Task: estimate the DFT (PBEsol) result for In_3 on clean Si(100)-p(2×2) with buckled dimers (lowest-energy geometry found, no chemical reaction with the support) (remark: the same calculation in r2SCAN+rVV10 missed its lab check).
Answer: binding energy per atom against isolated adatoms (positive if bound) 0.21 eV, energy to detach one atom as an isolated adatom 0.60 eV and binding energy per atom against free atoms (positive if bound) 3.09 eV

Q: What does DFT (PBEsol) give for a cluster of 4 aluminum atoms on a silanized, (101)-oriented α-cristobalite SiO2 substrate with 2.4 trimethylsilyloxy and 2.4 OH groups per square nanometre (lowest-energy geometry found, no chemical reaction with the support) (remark: the same calculation in r2SCAN+rVV10 missed its lab check; may include a change of the surface itself; an atom lies within the surface; includes the cost of raising sunken adatoms to the surface; rests on an intact structure that is metastable against reacting with the surface)?
A: The binding energy per atom against isolated adatoms (positive if bound) is 1.14 eV and the energy to detach one atom as an isolated adatom is 2.00 eV.